First-principles data

CH3C(C)C(CH3)CO adsorbed on Ru(10-15) / rev-vdW-DF2 / d_min(C–Ru), adsorbate C to surface Ru 1.99 Å / d_min(O–Ru), adsorbate O to surface Ru 2.12 Å / longest carbon-carbon bond length in the adsorbate 1.51 Å / intramolecular C–O bond length of the adsorbed species 1.35 Å